Computed values

| compound | case | theory | remark | in-plane polar displacement of cations relative to anions at the film centre (magnitude) [Å] |
|---|---|---|---|---|
| free-standing Hf0.5Zr0.5O2 slab (parent phase: polar orthorhombic Pca21, orientation: (001), cation layers: 6) | polar axis: c, ordering: alternate Hf/Zr planes, supercell: 1×2, O²⁻ transferred from negative to positive face: 1 per 53 Å² | r²SCAN+rVV10 | not checked against measurements; it may have no barrier to the lower form; only metastable | 0.016 |